Calculated properties

Within HSE06 at r2SCAN's lattice, the point defect Si_Ga in zinc-blende GaAs (q = +1, point group T_d) is found to have a mean distance from Si to 4 As neighbours (for the defect's Si, 64-site cell, one k-point) of 2.391 Å.